First-principles data

formula; symmetry; system; theory; remark; result
(110)-oriented C₂CuRb surface; P4/mmm; 6.3 Å thick; r2SCAN; -; ionisation energy 4.46 eV
BaPt₃; C2/m; neutral platinum monovacancy (VPt) (site 2 of 3), supercell size: 36 atoms, chemical potential limit: Pt-rich; PBEsol; -; defect formation energy 0.64 eV
ordered In0.4Al0.6N; R3m, No. 160; Er at the In position (site 2 of 2), 1/6 substitution; r2SCAN; -; "total spin magnetic moment of the cell 3 μ_B; largest atomic spin magnetic moment 2.930 μ_B"
PtSiY; Pnma; zirconium at the yttrium position (ZrY), substituted fraction x = 1/8; PBEsol; -; ΔE_sub 0.40 eV
HfS₆Zr₃; C2/m; -; r²SCAN+SOC; -; electronic DOS in a window of about ±0.4 eV centered on the Fermi energy 0.396 states/eV per atom
Hf2TaNbC4; R-3m; neutral Ta-on-Nb antisite, 32-atom cell; r2SCAN; -; electronic DOS in a window of about ±0.4 eV centered on the Fermi energy 0.275 states/eV per atom
AgCa₂Si₃; Fmmm; arsenic at the silicon position (AsSi) (site 2 of 2), substituted fraction x = 1/12; r2SCAN; -; "a-axis lattice constant 8.316 Å; b 8.669 Å; lattice parameter c 14.35 Å; average distance from the dopant site to its 3 nearest neighbors 2.457 Å; volumetric strain based on volume per atom 0.375 %"
cubic perovskite CaCsH₃; -; -; r2SCAN; -; "Poisson's ratio from the Hill-averaged bulk and shear moduli 0.174; longitudinal sound velocity vl (polycrystalline) 4.200 km s⁻¹; transverse wave speed cT in a polycrystalline solid 2.637 km s⁻¹; θD from elastic constants 320.8 K"
Nb4AlGeC2; P-6m2; Bi substituting for Ge, 25% Bi; HISS; -; electronic DOS in a window of about ±0.4 eV centered on the Fermi energy 0.302 states/eV per atom
Al₄SSeSi₂; I4̄; -; HSE06; -; "G_VRH 37.02 GPa; Young's modulus (Voigt–Reuss–Hill average) 94.11 GPa; E_mix (ref. Al₂SiS and Al₂SiSe, both I4̄2d) 3.292 meV atom⁻¹; Poisson's ratio from the Hill-averaged bulk and shear moduli 0.271; longitudinal sound velocity vl (polycrystalline) 6.807 km s⁻¹; transverse wave speed cT in a polycrystalline solid 3.815 km s⁻¹"
(110)-oriented AsMgPt surface; F4̄3m; 10.7 Å thick; PET-OMat-S (machine-learned potential); -; surface energy 0.80 J/m2
AuNbTi; P4/nmm; neutral antisite gold on the niobium sublattice (AuNb), supercell size: 24 atoms; r²SCAN+SOC; -; electronic DOS in a window of about ±0.4 eV centered on the Fermi energy 0.760 states/eV per atom
(101̄0)-oriented GdPdTl surface; P6̄2m; 13.3 Å thick; HSE06; -; electron work function 3.36 eV
Cu7Zn; Fm-3m; neutral Zn vacancy, 32-atom cell; HSE06; -; electronic DOS in a window of about ±0.4 eV centered on the Fermi energy 0.241 states/eV per atom
Cl₄OOsTl; -; phosphorus at the oxygen position (PO) in a sheet, substituted fraction x = 1/4; MVS; -; electronic DOS in a window of about ±0.4 eV centered on the Fermi energy 0.384 states/eV per atom
RuCu4Ni4; I4/mmm; -; HSE06; -; calculated energy band gap 0.00 eV
(112̄0)-oriented CoCuH₆K₂ surface; P3̄m1; 8.3 Å thick; LDA; doubtful: it includes the strain energy of another functional's geometry; surface energy 0.49 J/m2
(112̄0)-oriented FLuS surface; R3̄m; 3.9 Å thick; PBEsol; -; ionisation energy 6.64 eV
Pb₂S₃SeSn₂; R3̄m; -; LDA; doubtful: the k-points may have missed a band edge, or a crossing of bands; calculated energy separation between the highest filled and lowest empty states 0.176 eV
C₃N₆Y₂; C2/m; aluminum at the carbon position (AlC) (site 1 of 2), substituted fraction x = 1/9; r2SCAN; -; "total spin magnetic moment of the cell 1 μ_B; largest atomic spin magnetic moment 0.568 μ_B"
(112̄0)-oriented Ag₂Cu₄Ni surface; R3m; 4.0 Å thick; EAM (force field); -; surface energy 1.46 J/m2
(101̄1)-oriented Sn₄Ti₇ surface; R3̄m; 14.3 Å thick; PBEsol; -; electronic DOS in a window of about ±0.2 eV centered on the Fermi energy 1.047 states/eV per atom
LaN₂OTa; Fmm2; arsenic at the nitrogen position (AsN) (6-fold site), substituted fraction x = 1/16; PET-OMAD-S (machine-learned potential); -; ΔE_sub 2.02 eV
(100)-oriented AsAu₂RbS₄ surface; I222; 9.3 Å thick; PBEsol+D3; -; ionisation energy 5.50 eV
Fe₃MoZr₂; R3̄m; hafnium at the zirconium position (HfZr), substituted fraction x = 1/12; PBEsol; doubtful: it relaxed to a cell whose proportions differ from the given one's by over 8%; ΔE_sub -0.11 eV
Ni₃Pt₂; I4/mmm; gallium at the platinum position (GaPt), substituted fraction x = 1/10; LDA; doubtful: it includes the strain energy of another functional's geometry; ΔE_sub -1.36 eV
Ba2MgAu3Zn4; P-4m2; Cd substituting for Mg, 1 in 4; r2SCAN; -; "a-axis lattice constant 4.490 Å; lattice parameter c 11.44 Å; average distance from the dopant site to its 4 nearest neighbors 2.707 Å; volumetric strain based on volume per atom 0.037 %"
(100)-oriented BaNiO₅Y₂ surface; Immm; 5.6 Å thick; HISS; "not the ground state; doubtful: it includes the strain energy of another functional's geometry"; surface energy 1.50 J/m2
Ni₈P; I4/mmm; -; PBEsol; -; lowest optical-branch frequency at the BZ center (negative for an imaginary mode) 149.9 cm⁻¹
Ca₄O₅S₃Sn₂; Pm; -; r2SCAN; doubtful; hole conductivity effective mass (directional harmonic mean) 0.865 mₑ
Ga₂Ge₃Sn₃Ti₄; Cm; -; MACE-MPA-0 (machine-learned potential); -; bulk modulus B 109 GPa
(010)-oriented Al₂Ga₃NP₄ surface; Cm; 5.6 Å thick; PBEsol; -; ionisation energy 5.55 eV